DFT-HSE06 run on copper titanium tantalum oxide Cu₃Ti₂Ta₂O₁₂ in C2/m, (001) surface plane, 2 O termination above Cu₂Ti₂O₂, from the bulk band edges finished: conduction band minimum below the vacuum level = 4.34 eV
DFT-r2SCAN run on Na2PtC2 in P-3m1, (10-10) surface, ending in Na over PtC2, from the bulk band edges finished: conduction band minimum below the vacuum level = 2.56 eV
DFT-r2SCAN run on barium vanadium nitride Ba₂VN₃ in Cmce, (010) surface plane, Ba termination above N, from the bulk band edges finished: conduction band minimum below the vacuum level = 0.25 eV
DFT-r2SCAN run on lanthanum tantalum oxide LaTa₇O₁₉ in P6̄c2, (0001) surface plane, a half-occupied layer of O termination above O, from the bulk band edges finished: conduction band minimum below the vacuum level = 5.61 eV
DFT-HSE06 run on LiB13C2 in Imma, (011) surface, ending in Li over 2 B, from the bulk band edges finished: conduction band minimum below the vacuum level = 2.54 eV
DFT-r2SCAN run on lanthanum hafnium selenide La₂HfSe₅ in Pnma, (100) surface plane, HfSe termination above 2 Se, from the bulk band edges finished: conduction band minimum below the vacuum level = 4.39 eV
DFT-r2SCAN run on LiHSeO₃(001) slab in P2₁2₁2₁, O termination above Li, from the bulk band edges finished: conduction band minimum below the vacuum level = 2.02 eV
DFT-r2SCAN run on beta-AlNa₃F₆(001) slab in Immm, NaF termination above NaAlF₄, from the bulk band edges finished: conduction band minimum below the vacuum level = 0.85 eV